{"formula": "phi-AgIn2", "sg": "I4/mcm", "case": "+0.5% uniaxial strain along [110]", "xc": "vdW-DF3-opt1", "DOS near EF (about ±0.2 eV) [states/eV per atom]": 0.405}
{"formula": "Pb2ZrTaO6", "sg": "Fm-3m, cubic", "xc": "DFT (LDA)", "DOS near EF (about ±0.2 eV) [states/eV per atom]": 0.420}
{"formula": "TiFeNiGa", "sg": "F-43m, cubic", "xc": "DFT-HSE06", "remark": "not the ground state; doubtful", "DOS near EF (about ±0.2 eV) [states/eV per atom]": 0.310, "spin polarisation of the electronic states near the Fermi level [%]": 21.90, "maximum site-projected spin moment [Bohr magnetons]": 1.761}
{"formula": "Cd6Cu", "sg": "R-3, rhombohedral", "xc": "vdW-DF3-opt1", "DOS near EF (about ±0.2 eV) [states/eV per atom]": 0.341}
{"formula": "SrCaPd2Al4Si2", "sg": "C2, monoclinic", "case": "-2.4% biaxial strain in the (100) plane", "xc": "DFT-PBEsol", "DOS near EF (about ±0.2 eV) [states/eV per atom]": 0.288, "⟨σ∥⟩ (tension positive) [GPa]": -3.850}
{"formula": "Ag2Tl", "sg": "Cmcm, orthorhombic", "xc": "LDA (VWN)", "DOS near EF (about ±0.2 eV) [states/eV per atom]": 0.275}
{"formula": "ZrCo2NiSi5", "sg": "P3m1", "xc": "OFR2", "DOS near EF (about ±0.2 eV) [states/eV per atom]": 0.399}
{"formula": "V3NbAl2N2", "sg": "P3m1, trigonal", "xc": "OFR2", "DOS near EF (about ±0.2 eV) [states/eV per atom]": 0.580}
{"formula": "Ce2O2Cl5", "sg": "Cmmm, orthorhombic", "case": "-0.75% biaxial strain in the (010) plane", "xc": "DFT-HSE06", "remark": "doubtful", "DOS near EF (about ±0.2 eV) [states/eV per atom]": 0.428}
{"formula": "AgCu6", "sg": "R-3m", "xc": "BEEF-vdW", "DOS near EF (about ±0.2 eV) [states/eV per atom]": 0.317}
{"formula": "Sc4CoAg3", "sg": "P4/mmm, tetragonal", "xc": "LDA+SOC", "DOS near EF (about ±0.2 eV) [states/eV per atom]": 0.921, "maximum site-projected spin moment [Bohr magnetons]": 0.001}
{"formula": "MnFe3PtNi", "sg": "Pmm2, orthorhombic", "case": "at 7.5 GPa", "xc": "SOGGA", "remark": "doubtful", "DOS near EF (about ±0.2 eV) [states/eV per atom]": 0.963, "spin polarisation of the electronic states near the Fermi level [%]": -12.39, "maximum site-projected spin moment [Bohr magnetons]": 2.532}